Simulation summary

At the optB88-vdW//rev-vdW-DF2 level, the surface reaction CH$_{3}$CH$_{2}$CH* → CH$_{3}$CH$_{2}$C* + H* on the Si-terminated IrSi(011) surface (axes b < a < c) (remark: not checked against measurements) shows a ΔE of reaction with adsorbates at infinite separation of 0.52 eV. At the rev-vdW-DF2 on r2SCAN+rVV10 geometries level, the reaction Si-O + NH3 → Si-NH2 + H-O of one molecule with one Si-O bond in BPSG dielectric containing three boron and two phosphorus atoms per 14 silicon atoms (represented by Si$_{28}$B$_{6}$P$_{4}$O$_{75}$) (at one 1.61 Å bond picked as typical, with the attacked Si bonded to 4 O, and the leaving O to 2 Si at an angle of 150° to the bond) (remark: the same calculation in r2SCAN+rVV10 missed its lab check on reaction energies; the glass is a bond-switching model) shows an energy change on reaction, starting from the free gas and the gas-free glass (negative when favoured) of 0.93 eV. According to r2SCAN+rVV10//rev-vdW-DF2, the reaction Al(N(CH3)2)2(acac)* → Al(N(CH3)2)2* + acac* on Al/Ni-terminated NiAl(110) (acac: acetylacetonate) (remark: this method puts whole depositions too far uphill) has a ΔE of reaction with adsorbates at infinite separation of 0.58 eV. According to rev-vdW-DF2//r2SCAN+rVV10, the reaction SiMe2(NMe2)2 → C6H17N2Si* + H* (by C-H scission, on the surface's metal atoms; SiMe2(NMe2)2 = bis(dimethylamino)dimethylsilane) on bare TiN(100) slab (1.16 nm² cell) (remark: not checked against measurements) has a reaction energy before product desorption, relative to the separated reactants of -0.75 eV. According to HSE06-D3(BJ)//r2SCAN+rVV10, the reaction O-Mo(NMe2)3* → O-Mo(NMe2)(NMeCH2)* + HNMe2 (hydrogen transfer between ligands; following O-H* + Mo(NMe2)4 → O-Mo(NMe2)3* + HNMe2; the grafted Mo is bonded to one O of the surface) on hydroxylated α-cristobalite SiO$_{2}$(101) with 4.9 single silanols per nm² (1.63 nm² cell) (remark: not checked against measurements) has an E$_{rxn}$ to fully separated products of 1.36 eV, a reaction energy ΔE before by-product desorption, products adsorbed of 0.60 eV and an E$_{des}$ (product) of 0.76 eV. At the optB88-vdW//rev-vdW-DF2 level, the surface reaction SiClN(CH$_{3}$)$_{2}$* → SiN(CH$_{3}$)$_{2}$* + Cl* on the Si-terminated MnP-type RhSi(011) surface (axes b < a < c) (remark: not checked against measurements) shows a ΔE of reaction with adsorbates at infinite separation of 0.30 eV. At the RPBE//rev-vdW-DF2 level, detachment of CH$_{3}$NC(CH$_{3}$)NCH$_{2}$ from the Ru adatom of Ru(CH$_{3}$NC(CH$_{3}$)NCH$_{2}$)* on Ru(0001), with CH$_{3}$NC(CH$_{3}$)NCH$_{2}$ remaining on the surface (remark: this method puts whole depositions too far uphill) shows a ΔE of reaction with adsorbates at infinite separation of -0.01 eV. According to RPBE//rev-vdW-DF2, the reaction SiCH3* + H* → CH4* + Si* on Si-terminated tetragonal WSi2(112) (remark: not checked against measurements) has a ΔE of reaction with adsorbates at infinite separation of 0.32 eV. At the rev-vdW-DF2//r2SCAN+rVV10 level, the reaction Ru(PhEt)(Et-chd·H)* + H2 → RuH(PhEt)* + Et-chd·H2 on Cu2O(100) with 5.6 bridging OH per nm² (a model of copper's native oxide), carrying the product of O-H* + Ru(PhEt)(Et-chd) → O-Ru(PhEt)(Et-chd·H)* (1.43 nm² cell) (remark: not checked against measurements; the gaseous product is hardly bound there; the path was followed in a higher electronic state) shows a reaction energy before product desorption, relative to the separated reactants of 0.23 eV. At the r2SCAN+rVV10//rev-vdW-DF2 level, the reaction Ru(Me-amd)2(CO)* → Ru(Me-amd)2* + CO* on Ru/Si-terminated CsCl-type RuSi(110) (Me-amd: N,N'-dimethylacetamidinate) (remark: this method puts whole depositions too far uphill) shows a ΔE of reaction with adsorbates at infinite separation of -0.28 eV. At the r2SCAN+rVV10//rev-vdW-DF2 level, the reaction Rh(Me-amd)(CO)2* → Rh(CO)2* + Me-amd* on Rh(111) (Me-amd: N,N'-dimethylacetamidinate) (remark: this method puts whole depositions too far uphill; the slab's lower magnetic state isn't used) shows a ΔE of reaction with adsorbates at infinite separation of -0.12 eV. According to rev-vdW-DF2, the formation of AlCl* and N(CH$_{3}$)$_{2}$* from Al(N(CH$_{3}$)$_{2}$)Cl* on the Al$_{3}$Ta(110) surface terminated by aluminum (remark: this method puts whole depositions too far uphill) has a ΔE of reaction with adsorbates at infinite separation of 0.66 eV.